Calculated properties

ThZrTiO₆ in Cm, no. 8
functional: DFT (PBEsol)
calculated lowest direct bandgap: 3.385 eV